In the lab, ZrCl3 (trigonal, P-3m1) shows a formation enthalpy of -714.2 kJ/mol (298 K). r2SCAN+D4 predicts that zirconium trichloride (space group C2/m) has an E_f of -2.1 eV per atom. GGA-PBE gives B2 Be1 Fe3 V3 (space group P-62m) an E_f of -0.5 eV per atom. r²SCAN predicts that LiMgBeH5 (space group P-1) has a calculated min. direct gap of 5.01 eV. r²SCAN predicts that Ac1 Cu1 S2 (space group P2_1/c) has a net magnetic moment μ of 0.0 μ_B/atom. r²SCAN predicts that TlPdF3 (space group Pm-3m) has a volume of 16 Å3/atom. r²SCAN predicts that Sr2Ni2GeN (space group Immm) (remark: the magnetic order is undecided) has a maximum magnetic moment on an individual atom of 0.35 μB, a μ_0M_s of 0.11 T, an abs(P(E_F)) of 47 % and an E(lowest non-FM order) − E(FM) of 2 meV per magnetic atom. HSE gives Fe2 O9 Sr3 Te1 (space group P-3c1) a volume of 12 Å3/atom. r2SCAN+rVV10 predicts that Bi1 Cl4 Lu3 O4 (space group P4mm) has a mass per unit volume of 7.88 g/cm3 and an atomization energy per atom of 5.67 eV per atom. r2SCAN+U predicts that KNiCrF6 (space group F-43m) has a maximum magnetic moment on an individual atom of 2.44 μB, a μ_0M_s of 0.48 T and an E(lowest non-FM order) − E(FM) of 12.6 meV per magnetic atom. r2SCAN+U gives Cr3 Li5 O8 (space group F222) a mass per unit volume of 3.95 g/cm3, an energy above the lowest-energy combination of other phases of 30 meV atom⁻¹ and a N(E_F) of 0.21 per eV per atom. r2SCAN+rVV10 predicts that Lu2 Sn1 Te4 (space group Fd-3m) has an E_f of -1.1 eV per atom. PBE+U gives F6 Fe1 Li1 (space group R-3) a mass per unit volume of 2.87 g/cm3.